Simulation summary

Task: estimate the HSE result for Y on Hf's site in a stack of monoclinic HfO2(010) between Mo(110) electrodes (interface 1, 2.6 Å from the electrode's outermost plane, site bonded to 1 Mo and 5 O, 9.4×10¹³ /cm²) (remark: one site in one model; a hybrid's energy for a metal is a doubtful reference; not checked against measurements).
Answer: ΔHf at the metal electrode's Fermi level, hcp Y and hcp Hf references -0.42 eV